Computed values

HF-mediated oxidation of the Ge-H linkage of cluster GeH2(SiH3)-H (SiGe model) by H2O2 in H2O, 3 extra waters included explicitly, relative to the preassociated etchant at 1 M, single-step oxidation path by ωB97M-V/SMD//B3LYP-D4 (remark: this method missed its lab check) → electronic energy change on forming the reactant complex from the isolated reactants -16.9 kJ mol⁻¹, electronic energy ΔE of the product complex referenced to the free reactants -407.2 kJ mol⁻¹
H3PO4-promoted hydrolytic cleavage of the Si–O bond of Si(OH)3-OSi(NH2)3 (a cluster representing silicon oxynitride) in water, 3 additional explicit H₂O, etchant at 1 mol L⁻¹, associative reaction path by ωB97M-V/SMD//B3LYP-D4 (remark: this method missed its lab check) → electronic energy change on forming the reactant complex from the isolated reactants -94.1 kJ mol⁻¹, ΔEel(separated reactants → TS1, Si–O formation + 2 H transfers) -28.2 kJ mol⁻¹, electronic energy ΔE of the first intermediate (an adduct) with the separated reactants as zero -48.6 kJ mol⁻¹, second-step (2 H transfers) transition-state electronic energy relative to the reactants at infinite separation -15.4 kJ mol⁻¹, electronic energy ΔE of intermediate 2 (adduct) referenced to the free reactants -18.9 kJ mol⁻¹, electronic energy ΔE of the third TS (rupture of the Si–O bond) measured from the isolated reactants -10.3 kJ mol⁻¹
attack of aqueous F⁻, accompanied by NH4⁺, on SiCN (modeled by the Si(CH3)(NH2)2-NHSiH3 cluster) with rupture of the Si–N bond, extra explicit H2O: 3, etchant: 1 mol/L, preassociated, mechanism: associative by ωB97M-V/SMD//B3LYP-D4 (remark: this method missed its lab check) → electronic energy change on forming the reactant complex from the isolated reactants -45.9 kJ mol⁻¹, electronic energy of TS1 (Si–F bond formation) relative to the isolated reactants -26.8 kJ mol⁻¹, electronic energy ΔE of the first intermediate (an adduct) with the separated reactants as zero -73.8 kJ mol⁻¹, second-step (2 H transfers) transition-state electronic energy relative to the reactants at infinite separation -14.1 kJ mol⁻¹, electronic energy ΔE of intermediate 2 (adduct) referenced to the free reactants -20.2 kJ mol⁻¹, third-step (H transfer) transition-state electronic energy relative to the reactants at infinite separation -7.3 kJ mol⁻¹
Ti–O bond cleavage by F⁻ in the titanium silicate cluster model TiF3-OSi(OH)3 in aqueous solution, extra explicit waters: 3, etchant: 1 M, path: new group binds to the metal first by ωB97M-V/SMD//B3LYP-D4 (remark: this method missed its lab check; includes the metal's uptake of water; the metal may hold too few waters; forms with a further bridge, which can be much lower, were left out) → electronic energy change on forming the reactant complex from the isolated reactants -146.2 kJ mol⁻¹, ΔEel(separated reactants → TS1, Ti–F formation + 2 H transfers) -95.6 kJ mol⁻¹, electronic energy of the pre-cleavage intermediate bearing a new non-water ligand on the metal, referenced to the free reactants -138.5 kJ mol⁻¹, electronic energy ΔE of the product complex referenced to the free reactants -142.4 kJ mol⁻¹
Si-O bond breaking by H2PO4⁻ in the water-solvated Si(CH3)(OH)2-OSi(OH)3 cluster model of a low-permittivity organosilicate, 3 additional explicit H₂O, etchant at 1 mol L⁻¹, associative reaction path by ωB97M-V/SMD//B3LYP-D4 (remark: this method missed its lab check) → electronic energy change on forming the reactant complex from the isolated reactants -88.4 kJ mol⁻¹, electronic energy of TS1 (Si–O bond formation) relative to the isolated reactants -29.3 kJ mol⁻¹, electronic energy of INT (adduct) relative to infinitely separated reactants -34.4 kJ mol⁻¹, ΔE(TS2, Si–O cleavage + H transfer) vs. separated reactants 0.8 kJ mol⁻¹, electronic energy ΔE of the product complex referenced to the free reactants -73.7 kJ mol⁻¹
aqueous cleavage of the Ge-Ge bond of Ge(OGeH3)2(GeH3)-GeH3 (a cluster model of germanium under its native oxide) by water, pure water, 3 explicit water molecules added, via the associative pathway by ωB97M-V/SMD//B3LYP-D4 (remark: this method missed its lab check) → electronic energy change on forming the reactant complex from the isolated reactants -45.0 kJ mol⁻¹, ΔEel(separated reactants → TS1, Ge–O formation + 2 H transfers) 47.2 kJ mol⁻¹, electronic energy ΔE of the first intermediate (an adduct) with the separated reactants as zero 39.9 kJ mol⁻¹, ΔE‡_elec (separated reactants → TS2, Ge–Ge bond rupture) 81.8 kJ mol⁻¹, electronic energy ΔE of intermediate 2 (after bond scission, with a new group bound to the centre) referenced to the free reactants 71.6 kJ mol⁻¹, third-step (H transfer) transition-state electronic energy relative to the reactants at infinite separation 75.2 kJ mol⁻¹
Ge-H cleavage, Ge(GeH3)3-H cluster for Ge, water assisted by NH3, aqueous, extra explicit H2O: 3, etchant: 1 mol/L, pathway: direct, no adduct by ωB97M-V/SMD//B3LYP-D4 (remark: this method missed its lab check) → electronic energy change on forming the reactant complex from the isolated reactants -33.2 kJ mol⁻¹, electronic energy of the transition state relative to the separated reactants (Ge-O forms, Ge-H breaks and H transfer) 104.7 kJ/mol, electronic energy ΔE of the product complex referenced to the free reactants -4.5 kJ mol⁻¹
aqueous Hf-O scission with H3PO4 as the etching species (Hf(OH)3-OHf(OH)3 cluster for HfO2), 1 further explicit water, [etchant] = 1 M, path with the metal binding the incoming group first by ωB97M-V/SMD//B3LYP-D4 (remark: this method missed its lab check; includes the metal's uptake of water; the metal may hold too few waters; forms with a further bridge, which can be much lower, were left out) → electronic energy change on forming the reactant complex from the isolated reactants -122.1 kJ mol⁻¹, electronic energy of TS1 (Hf–O bond formation) relative to the isolated reactants -122.1 kJ mol⁻¹, electronic energy of intermediate I1 (bond retained, non-aqua ligand newly attached to the metal) measured from the separated-reactant limit -182.7 kJ mol⁻¹, electronic energy of the second saddle point (H transfer) relative to the separated-reactant asymptote -152.1 kJ mol⁻¹, electronic energy of the second reaction intermediate referenced to the free reactants (before bond cleavage, metal bearing a new non-water ligand) -176.0 kJ mol⁻¹, electronic energy of the third transition state (formation of the Hf–O bond) with respect to the isolated reactants -159.2 kJ mol⁻¹
aqueous oxidation of the Si-H bond of Si(OSiH3)2(SiH3)-H (a cluster model of silicon's native oxide) by peracetic acid with HF, 3 additional explicit water molecules, 1 M preassociated etchant, stepwise oxidation by ωB97M-V/SMD//B3LYP-D4 (remark: this method missed its lab check) → electronic energy change on forming the reactant complex from the isolated reactants -30.2 kJ mol⁻¹, ΔEel(separated reactants → TS1, Si–O formation + H transfer) 6.4 kJ mol⁻¹, electronic energy of INT (adduct) relative to infinitely separated reactants -0.1 kJ mol⁻¹, electronic energy of the second transition state relative to the separated reactants (H-O forms, Si-H breaks, O-O breaks and 2 H transfers) 39.5 kJ/mol, electronic energy ΔE of the product complex referenced to the free reactants -507.1 kJ mol⁻¹
aqueous Si-O scission with H3PO4 as the etching species (SiF3-OSiH3 cluster for SiO2), A-type (associative) path, +1 explicit H2O, 1 M etchant by ωB97M-V/SMD//B3LYP-D4 (remark: this method missed its lab check) → electronic energy change on forming the reactant complex from the isolated reactants -33.0 kJ mol⁻¹, electronic energy of TS1 (Si–O bond formation) relative to the isolated reactants -35.1 kJ mol⁻¹, electronic energy ΔE of the first intermediate (an adduct) with the separated reactants as zero -46.7 kJ mol⁻¹, second-transition-state electronic energy ΔE measured from the isolated reactants (Si–O bond making) -31.2 kJ mol⁻¹, electronic energy ΔE of intermediate 2 (adduct) referenced to the free reactants -38.7 kJ mol⁻¹, third-step (H transfer) transition-state electronic energy relative to the reactants at infinite separation -30.1 kJ mol⁻¹
aqueous-phase scission of the scandium–oxygen bond in ScCl2(H2O)-OSc(OH)2(H2O) (a molecular model for Sc2O3) by the HF2⁻ ion, extra explicit waters: 3, etchant: 1 M, path: new group binds to the metal first by ωB97M-V/SMD//B3LYP-D4 (remark: this method missed its lab check; includes the metal's uptake of water; the metal may hold too few waters; forms with a further bridge, which can be much lower, were left out) → electronic energy change on forming the reactant complex from the isolated reactants -194.5 kJ mol⁻¹, electronic energy of TS1 (Sc–F bond formation) relative to the isolated reactants -151.2 kJ mol⁻¹, electronic energy of intermediate I1 (bond retained, non-aqua ligand newly attached to the metal) measured from the separated-reactant limit -240.6 kJ mol⁻¹, second-transition-state electronic energy ΔE measured from the isolated reactants (Sc–F bond making) -196.0 kJ mol⁻¹, electronic energy of the second reaction intermediate referenced to the free reactants (before bond cleavage, metal bearing a new non-water ligand) -263.2 kJ mol⁻¹, TS3 electronic energy relative to the sum of the isolated reactant energies (2-fold H transfer) -208.7 kJ mol⁻¹
F⁻-mediated splitting of InF2(H2O)-OIn(OH)2(H2O) (In2O3 model cluster) at its In–O bond under aqueous conditions, extra explicit waters: 3, etchant: 1 M, path: new group binds to the metal first by ωB97M-V/SMD//B3LYP-D4 (remark: this method missed its lab check; includes the metal's uptake of water; the metal may hold too few waters; forms with a further bridge, which can be much lower, were left out) → electronic energy change on forming the reactant complex from the isolated reactants -158.8 kJ mol⁻¹
aqueous cleavage of the Ge-O bond of Ge(GeH3)2(OH)-OGeH3 (a cluster model of germanium's native oxide) by water, microsolvated by 3 additional waters, in pure water, direct adduct-free channel by ωB97M-V/SMD//B3LYP-D4 (remark: this method missed its lab check) → electronic energy change on forming the reactant complex from the isolated reactants -41.5 kJ mol⁻¹, electronic energy of the transition state relative to the separated reactants (Ge-O forms, Ge-O breaks and 2 H transfers) 50.7 kJ/mol, electronic energy ΔE of the product complex referenced to the free reactants -39.1 kJ mol⁻¹
aqueous cleavage of the Ge-O bond of Ge(GeH3)3-OGeH3 (a cluster model of germanium's native oxide) by F⁻, 3 additional explicit H₂O, etchant at 1 mol L⁻¹, associative reaction path by ωB97M-V/SMD//B3LYP-D4 (remark: this method missed its lab check) → electronic energy change on forming the reactant complex from the isolated reactants -39.8 kJ mol⁻¹, electronic energy of INT (adduct) relative to infinitely separated reactants -26.9 kJ mol⁻¹, electronic energy ΔE of the product complex referenced to the free reactants -17.4 kJ mol⁻¹
cleavage of the Si–H bond in the Si(SiH3)(SnH3)(OH)–H cluster model of SiGeSn by HF2⁻ in aqueous solution, 3 additional explicit H₂O, etchant at 1 mol L⁻¹, associative reaction path by ωB97M-V/SMD//B3LYP-D4 (remark: this method missed its lab check) → electronic energy change on forming the reactant complex from the isolated reactants -44.1 kJ mol⁻¹, electronic energy of TS1 (Si–F bond formation) relative to the isolated reactants -10.4 kJ mol⁻¹, electronic energy of INT (adduct) relative to infinitely separated reactants -40.7 kJ mol⁻¹, relative electronic energy of TS2 (Si–H scission with H transfer, separated reactants = 0) -2.6 kJ mol⁻¹, electronic energy ΔE of the product complex referenced to the free reactants -100.8 kJ mol⁻¹
aqueous cleavage of the Si-O bond of Si(OH)3-OB(OH)3⁻ (a cluster model of borosilicate glass) by water (helped by NH3), 3 additional explicit H₂O, etchant at 1 mol L⁻¹, associative reaction path by ωB97M-V/SMD//B3LYP-D4 (remark: this method missed its lab check) → electronic energy change on forming the reactant complex from the isolated reactants -54.3 kJ mol⁻¹, ΔEel(separated reactants → TS1, Si–O formation + H transfer) -9.3 kJ mol⁻¹, electronic energy ΔE of the first intermediate (an adduct) with the separated reactants as zero -26.9 kJ mol⁻¹, electronic energy of the second saddle point (H transfer) relative to the separated-reactant asymptote -18.1 kJ mol⁻¹, electronic energy ΔE of intermediate 2 (adduct) referenced to the free reactants -31.1 kJ mol⁻¹, electronic energy ΔE of the third TS (rupture of the Si–O bond) measured from the isolated reactants -26.5 kJ mol⁻¹
the aqueous cleavage of the Si-Si bond of Si(OH)F-Si on an edge of a ten-atom cage cut from silicon and capped with H, as on a (100) face (a cluster model of silicon) by acid hydrolysis with H3O⁺, 3 further explicit waters, etchant at 1 mol/L, associative path by ωB97M-V/SMD//B3LYP-D4 (remark: this method missed its lab check; probably too high, as the hydronium must stay beside the bond) → electronic energy change on forming the reactant complex from the isolated reactants -37.4 kJ mol⁻¹, electronic energy of TS1 (Si–O bond formation) relative to the isolated reactants 0.4 kJ mol⁻¹, electronic energy ΔE of the first intermediate (an adduct) with the separated reactants as zero -10.7 kJ mol⁻¹, electronic energy of the second saddle point (H transfer) relative to the separated-reactant asymptote 24.2 kJ mol⁻¹, electronic energy ΔE of intermediate 2 (adduct) referenced to the free reactants 23.6 kJ mol⁻¹, electronic energy of the third transition state relative to the separated reactants (Si-Si breaks) 48.3 kJ/mol
reaction in which H2O2 oxidises the Ge–Ge bond of the germanium model fragment GeH2(GeH3)-GeH3 in an aqueous medium, oxidation by a one-step mechanism, 1 mol dm⁻³ etchant, 2 explicit water molecules added by ωB97M-V/SMD//B3LYP-D4 (remark: this method missed its lab check) → electronic energy change on forming the reactant complex from the isolated reactants -24.7 kJ mol⁻¹, electronic energy of the transition state relative to the separated reactants (2 Ge-O bonds form, Ge-Ge breaks and O-O breaks) 124.8 kJ/mol, electronic energy ΔE of the product complex referenced to the free reactants -381.8 kJ mol⁻¹
the aqueous cleavage of the Si-N bond of SiF3-N(SiH3)2 (a cluster model of silicon nitride) by HF2⁻, no further explicit waters, etchant at 1 mol/L, associative path by ωB97M-V/SMD//B3LYP-D4 (remark: this method missed its lab check; with so few waters the separated reactants lie too high, so the etchant seems too reactive) → electronic energy change on forming the reactant complex from the isolated reactants -7.5 kJ mol⁻¹, electronic energy ΔE of the first intermediate (an adduct) with the separated reactants as zero -88.0 kJ mol⁻¹, ΔE(TS2) relative to separated reactants, Si-F bond formation with H transfer -34.2 kJ mol⁻¹, electronic energy ΔE of intermediate 2 (adduct) referenced to the free reactants -149.2 kJ mol⁻¹, electronic energy ΔE of the third TS (rupture of the Si–N bond) measured from the isolated reactants -123.7 kJ mol⁻¹, electronic energy ΔE of the product complex referenced to the free reactants -131.5 kJ mol⁻¹
the aqueous cleavage of the Si-N bond of Si(NHSiH3)2(NH2)-NHSiH3 (a cluster model of silicon nitride) by H2F3⁻, 3 further explicit waters, etchant at 1 mol/L, associative path by ωB97M-V/SMD//B3LYP-D4 (remark: this method missed its lab check) → electronic energy change on forming the reactant complex from the isolated reactants -68.3 kJ mol⁻¹, electronic energy of TS1 (Si–F bond formation) relative to the isolated reactants -56.4 kJ mol⁻¹, electronic energy ΔE of the first intermediate (an adduct) with the separated reactants as zero -133.9 kJ mol⁻¹, second-step (2 H transfers) transition-state electronic energy relative to the reactants at infinite separation -95.0 kJ mol⁻¹, electronic energy ΔE of intermediate 2 (adduct) referenced to the free reactants -125.3 kJ mol⁻¹, ΔE_elec of the adduct intermediate Int3 vs. separated reactants -119.7 kJ mol⁻¹